compound & symmetry & method & bulk modulus [GPa] & experiment \\
\hline
Sr3MgO & Pm-3m & SevenNet-0 (machine-learned potential) & 36 & - \\
TiIr$_2$Cu & I4/mmm & PET-OMat-S (machine-learned potential) & 222 & - \\
BaYB$_2$O$_6$ & R$\bar{3}$ & SevenNet-0 (machine-learned potential) & 64 & - \\
ScZr$_4$NbSi$_4$ & P4/m & PET-OMat-S (machine-learned potential) & 130 & - \\
B$_3$N$_2$P & P3m1 & MACE-MPA-0 (machine-learned potential) & 260 & - \\
AgCu$_2$Ti & I$\bar{4}$m2 & PBEsol & 147 & - \\
La$_5$YAu$_4$Li$_2$ & I4mm & MACE-MPA-0 (machine-learned potential) & 43 & - \\
Ti$_2$Co$_3$Al & R$\bar{3}$m & PBEsol & 197 & - \\
BaSrF$_2$ & R$\bar{3}$m & PET-MAD-S 1.6 (machine-learned potential) & 35 & - \\
Na₂AgTlCl₆ & R3, rhombohedral & HISS & 27 & - \\
Fe$_2$Co$_3$Si & P$\bar{3}$m1 & PBEsol & 219 & - \\
Zn$_7$S$_2$Te$_5$ & R3m & PBEsol & 55 & - \\
CuAgGa$_2$S$_2$Se$_2$ & P1 & PBEsol & 72 & - \\
YTaO4 & Cmc21 & SevenNet-l3i5 (machine-learned potential) & 105 & - \\
Ti$_2$ZrNi & P4/mmm & HSE06 & 129 & - \\
La$_6$Zn$_3$Cd & Amm2 & PBEsol & 32 & - \\
NiNbAl$_2$ & P4/mmm & PET-OMAD-S (machine-learned potential) & 154 & - \\
BaCdO$_2$ & P3$_1$21 & MACE-MPA-0 (machine-learned potential) & 67 & - \\
pyrite-type nickel disulphide & Pa$\bar{3}$ & r²SCAN & 112 & bulk modulus 109 GPa (vaesite, isothermal, linear P-V fit to 4 GPa, static compression) \\
TaNbCo3Cu & R3m & SevenNet-l3i5 (machine-learned potential) & 215 & - \\
YInF$_6$ & Fm$\bar{3}$m & SevenNet-0 (machine-learned potential) & 84 & - \\
Ca$_2$MgO$_3$ & P$\bar{3}$m1 & LDA & 140 & - \\
LuZrGe & P4/nmm & PBEsol & 93 & - \\
Ni6In2N & Fm-3m & PBEsol & 180 & - \\
Li$_2$ThPbSe$_4$ & P2/m & PBEsol & 39 & - \\
CsBe$_4$As$_3$ & P4/mmm & PBEsol & 50 & - \\
Ni$_8$SnGe & C2/m & PBEsol & 175 & - \\
Mo$_2$CuRh & P4/mmm & PET-MAD-S 1.6 (machine-learned potential) & 233 & - \\
Rb$_2$PdCl$_3$Br & Amm2 & PBEsol & 12 & - \\
MgLaAg$_2$ & R$\bar{3}$m & PBEsol & 59 & - \\
WSi$_5$C$_6$ & P3m1 & PET-MAD-S 1.6 (machine-learned potential) & 217 & - \\
YRuAl$_2$ & Cmcm & PBEsol & 97 & - \\